Calculated properties

Task: estimate the PET-OMAD-S (machine-learned potential) result for orthorhombic AlIn2Sb3 (Imm2).
Answer: mean lattice thermal conductivity at 300 K 10.44 W/(m K) and mean lattice thermal conductivity at 300 K with a single isotope of each element 10.49 W/(m K)

Task: estimate the HSE12 result for monoclinic AuLaSO2 (P21).
Answer: volume 20.4 Å³ per atom

Q: What does PBEsol give for monoclinic Zn2Mg2STe2Se (Pm) (same cell size and shape as Cd2Zn2STe2Se) (remark: without LO-TO splitting)?
A: The highest zone-center phonon frequency is 306 cm⁻¹.

Task: estimate the PET-OMAD-S (machine-learned potential) result for cubic CuPdTi6 (Pm-3).
Answer: shear modulus (Hill average) 54.76 GPa, Young's modulus (Hill average) 143.0 GPa, elastic constant C11 199.2 GPa, elastic constant C12 84.34 GPa, elastic constant C44 53.04 GPa and Poisson's ratio (Hill average) 0.306

Task: estimate the MS-B86bl result for rhombohedral ordered Ge0.3Si0.7 (R3m).
Answer: formation energy 0.02 eV per atom

Q: What does HSE03 give for cubic RuTaAs (F-43m)?
A: The computed band gap is 1.13 eV.

Q: What does PBEsol give for InCu3S2 (C2/m)?
A: The volume is 16.9 Å³ per atom.

Task: estimate the HSE06+D3(BJ) result for Hf2ZrSe6 (R-3).
Answer: volume 23.7 Å³ per atom

Task: estimate the PBEsol result for Fe2PdPtNi4B4 (Amm2).
Answer: formation energy -0.21 eV per atom

Q: What does HSE06+BSE give for tetragonal ordered Ga0.2Al0.8N (I4/m) (under 4 GPa pressure)?
A: The refractive index at 589 nm with excitons is 2.329.

Q: What does HSE06 give for tetragonal CuLaY2 (P4mm)?
A: The computed band gap is 0.00 eV.

Task: estimate the HSE06 result for trigonal Au2ZrYGe2 (P3m1).
Answer: computed band gap 0.00 eV

Task: estimate the HSE06 result for tetragonal CoPt2Mo (P4/mmm).
Answer: formation energy -0.43 eV per atom

Q: What does MACE-MPA-0 (machine-learned potential) give for trigonal W7Ta2 (P-3m1)?
A: The shear modulus (Hill average) is 134.1 GPa, the Young's modulus (Hill average) is 357.1 GPa, the elastic constant C11 is 523.0 GPa, the elastic constant C12 is 258.5 GPa, the elastic constant C13 is 275.1 GPa and the elastic constant C33 is 513.5 GPa.

Task: estimate the revTPSS result for cubic SnBaF6 (Fm-3m).
Answer: formation energy -3.06 eV per atom

Task: estimate the HISS+SOC result for tetragonal W2LaSi2C (P4/mmm).
Answer: volume 16.1 Å³ per atom

Q: What does HSE06 give for triclinic Hf2SrBa3Se4S4 (P1) (remark: doubtful: it includes the strain energy of another functional's geometry)?
A: The energy of mixing from Ba3SrHf2S8 and Ba3SrHf2Se8 in the C2 structure is -5.874 meV/atom.

Task: estimate the r2SCAN result for wurtzite AlP (P63mc) (remark: without LO-TO splitting).
Answer: highest zone-center phonon frequency 439 cm⁻¹

Q: What does MACE-MPA-0 (machine-learned potential) give for MgZnPb2As4 (I-4)?
A: The volume is 28.5 Å³ per atom.

Task: estimate the PBEsol result for rhombohedral ordered In0.2Al0.8N (R3m).
Answer: hole mass (harmonic mean over directions) 0.707 m_e, shear modulus (Hill average) 95.84 GPa, Young's modulus (Hill average) 244.8 GPa, elastic constant C11 337.8 GPa and elastic constant C12 111.4 GPa

Q: What does PBEsol give for rhombohedral Al3GaSc4N8 (R3m)?
A: The elastic constant C33 is 516.7 GPa, the elastic constant C44 is 152.6 GPa, the Poisson's ratio (Hill average) is 0.212, the longitudinal speed of sound in a polycrystal is 9.773 km/s, the transverse speed of sound in a polycrystal is 5.907 km/s and the elastic Debye temperature is 906.3 K.

Task: estimate the PBEsol+DMFT result for CaMgVI6 (P312) (+1% biaxial strain in the (0001) plane).
Answer: largest lasting moment of a d shell in the paramagnet 3.016 μB and largest instantaneous moment of a d shell 3.099 μB

Q: What does r2SCAN give for orthorhombic Pd2RbK3H4 (Amm2)?
A: The mean distance from K to its 5 nearest neighbours is 2.920 Å.

Q: What does MACE-MPA-0+D3(BJ) (machine-learned potential) give for CaAgSeCl (R-3m) (+3% biaxial strain in the (0001) plane, other dimensions held) (remark: without LO-TO splitting)?
A: The highest zone-center phonon frequency is 244 cm⁻¹.